SnGeSi<sub>2</sub>O<sub>8</sub> (space group Pm) (biaxially strained by -1.5% in the (100) plane) was studied in rigid-ion Morse (force field), where its E<sub>strain</sub> equals 6.349 meV per atom and its mean in-plane stress σ<sub>∥</sub> (positive = tensile) equals -7.278 GPa.
ordered Sn<sub>0.5</sub>Ge<sub>0.5</sub> (space group Imm2) was studied in SCAN, where its density of electronic states g(E) within roughly 0.2 eV on either side of the Fermi level equals 0.084 states/eV per atom.